We ran hybrid DFT (HSE06) on the monoclinic Pb4SnSe5(100) surface (C2/m, #12) (thickness t = 12.4 Å) and found that its theoretical band gap is 1.20 eV. We ran DFT-LDA on the Ta_{Ag} defect (site 2 of 2) in 4H hexagonal Ag (1 out of 36) and found that its density of states within about 0.4 eV of the Fermi level is 0.364 states/eV per atom. When monoclinic CrSb3Se4S4 (C2/m, #12) is calculated with revTPSS, the magnetic moment is 0.17 μB/atom. When the (11-20) surface of CsLuTe2 (P63/mmc) (11.0 Å film) is calculated with MS1, the theoretical smallest direct gap is 1.735 eV. When Y4Sn3Si5 (C2) is calculated with PET-OMAD-S (machine-learned potential), the formation energy is -0.48 eV/atom. When the Cd_{Al} defect in rhombohedral Sr2CaPt7Al2 (R-3m, #166) (dopant: Cd, 25%) is calculated with DFT-LDA, the density of states within about 0.4 eV of the Fermi level is 0.446 states/eV per atom. When the (10-10) surface of Nb2PdAl3 (P63/mmc) (4.5 Å film) is calculated with mTASK, the density of states within about 0.2 eV of the Fermi level is 0.695 states/eV per atom. We ran r²SCAN+rVV10 on monoclinic ordered MoTe1.25S0.75 (Cm, #8) and found that its hole mass (harmonic mean over directions) is 1.606 m_e and its energy of mixing from MoS2 and MoTe2 in the R3m structure is 27.17 meV/atom.